Formula	Space group	System	Theory	Remark	Result
rhombohedral CdCN2	R-3m	-1.5% uniaxial strain parallel to [11-20]	PBEsol	-	εs 12.0
tetragonal AgCdSbO4	I-4	-	r2SCAN	doubtful: two programs disagree under PBEsol	calculated density 5.412 g/cm^3; cell parameter a 5.875 angstrom; c 7.219 angstrom